DFT results

We ran PBEsol on IrMo (R-3m) and found that its elastic constant C13 is 161.8 GPa, its elastic constant C33 is 676.9 GPa, its elastic constant C44 is 160.6 GPa, its Poisson's ratio (Hill average) is 0.276, its longitudinal speed of sound in a polycrystal is 5.868 km/s and its transverse speed of sound in a polycrystal is 3.263 km/s.